First-principles data

| Formula | System | Theory | Minimum non-bonding separation of adsorbate O from surface Al [Å] |
|---|---|---|---|
| W(CO)$_6$/fluorinated α-Al$_2$O$_3$(0001) (15.3 bridging F nm⁻²) | 0.73 intact molecules per nm² | r²SCAN+rVV10 | 3.37 |